Computed values

Calculations on a C atom (in C6H19BHfN3O2; bonded to 3 H and N; one of 6 alike) of the adsorbed product of the step B-O-H* + Hf(NMe2)4 → B-O-Hf(NMe2)3* + HNMe2 (earlier: BCl3 binds at O-H and loses Cl as HCl, then H2O replaces the grafted group's Cl with OH, releasing HCl (twice)) on α-cristobalite SiO2(101) with 4.9 single silanols per nm² (coverage 0.61 per nm²) with HSE06 ΔSCF on r2SCAN+rVV10 geometries (remark: its lab check passed, but had no case like this; the product may have lower forms) yield a C 1s binding energy (referenced to the vacuum level of the adsorbate-free surface, calibrated to one measured line) of 290.77 eV.